orthorhombic Ni₃ZnSr₂Si₄N₂ in C222, No. 21 was studied in rVV10 (remark: doubtful: it includes the strain energy of another functional's geometry), where its energy of mixing from SrNi2Si2N and SrZn2Si2N in the I4/mmm structure equals 0.576 meV/atom.